With r²SCAN, we obtain for Cu<sub>14</sub>AuGa in Amm2 a DOS at the Fermi level (SOC included) of 0.30 per eV per atom.
Calculations on IrPt<sub>2</sub>Au in R-3m with r²SCAN yield a DOS at the Fermi level (SOC included) of 0.93 per eV per atom.
Calculations on Au4SnSb3 in Pm-3m with r²SCAN yield a DOS at the Fermi level (SOC included) of 0.42 per eV per atom.
With r²SCAN, we obtain for V<sub>4</sub>W<sub>3</sub>Ru<sub>2</sub> in P-3m1 a DOS at the Fermi level (SOC included) of 0.58 per eV per atom and an E<sub>coh</sub> with spin-orbit coupling of 6.13 eV atom⁻¹.
With r²SCAN, we obtain for Y<sub>3</sub>AuSn<sub>3</sub> in C2/m a DOS at the Fermi level (SOC included) of 0.43 per eV per atom.
Calculations on Ba<sub>8</sub>RhAu<sub>2</sub>In in P2/m with r²SCAN yield a DOS at the Fermi level (SOC included) of 0.85 per eV per atom.
Calculations on Pd<sub>5</sub>TlP in P4/mmm with r²SCAN yield a DOS at the Fermi level (SOC included) of 0.15 per eV per atom.
Calculations on Tl<sub>3</sub>Cr<sub>2</sub>PaS<sub>6</sub> in C2/m with r²SCAN yield a DOS at the Fermi level (SOC included) of 0.34 per eV per atom.
Calculations on Ta<sub>2</sub>Fe<sub>5</sub>SiB<sub>2</sub> in P4/mbm with r²SCAN yield a DOS at the Fermi level (SOC included) of 0.30 per eV per atom and an E<sub>coh</sub> with spin-orbit coupling of 5.86 eV atom⁻¹.
Calculations on Ti<sub>2</sub>Ir<sub>5</sub>GaB<sub>2</sub> in P4/mbm with r²SCAN yield a DOS at the Fermi level (SOC included) of 0.38 per eV per atom.
Calculations on Sr<sub>2</sub>AuGa in P2<sub>1</sub>/m with r²SCAN yield a DOS at the Fermi level (SOC included) of 0.63 per eV per atom.
Calculations on MgGa<sub>6</sub>Sn in P4/mmm with r²SCAN yield a DOS at the Fermi level (SOC included) of 0.37 per eV per atom.
Calculations on Nb<sub>3</sub>Ir<sub>4</sub>Ga in P4/mmm with r²SCAN yield a DOS at the Fermi level (SOC included) of 0.63 per eV per atom.
With r²SCAN, we obtain for ThB<sub>12</sub> in Fm-3m a DOS at the Fermi level (SOC included) of 0.12 per eV per atom.
Calculations on Sr<sub>2</sub>Mg<sub>6</sub>RhIr in Fm-3m with r²SCAN yield a DOS at the Fermi level (SOC included) of 0.42 per eV per atom.
Calculations on HfNiRhIn in F-43m with r²SCAN yield a DOS at the Fermi level (SOC included) of 0.47 per eV per atom.
With r2SCAN+rVV10, we obtain for Ba<sub>5</sub>Ga<sub>2</sub>Bi<sub>5</sub> in C2/m a DOS at the Fermi level (SOC included) of 0.41 per eV per atom.
Calculations on LaAu2Sn in Fm-3m with r²SCAN yield a DOS at the Fermi level (SOC included) of 0.41 per eV per atom.
With r2SCAN+rVV10, we obtain for AgIr<sub>4</sub>Te<sub>8</sub> in F-43m a DOS at the Fermi level (SOC included) of 0.50 per eV per atom.
With r2SCAN+rVV10, we obtain for Y6SnAs2Te3 in C2/m a DOS at the Fermi level (SOC included) of 0.34 per eV per atom.
Calculations on LaTaN2 in R-3m with r²SCAN yield a DOS at the Fermi level (SOC included) of 0.36 per eV per atom and an E<sub>coh</sub> with spin-orbit coupling of 6.63 eV atom⁻¹.
With r2SCAN+rVV10, we obtain for AuGa<sub>4</sub>Se<sub>7</sub> in Pmn2<sub>1</sub> a DOS at the Fermi level (SOC included) of 0.37 per eV per atom.
Calculations on TiTa2Mo in P4/mmm with r²SCAN yield a DOS at the Fermi level (SOC included) of 1.09 per eV per atom.
With r²SCAN, we obtain for ZrTaPd<sub>4</sub> in Cmmm a DOS at the Fermi level (SOC included) of 0.33 per eV per atom.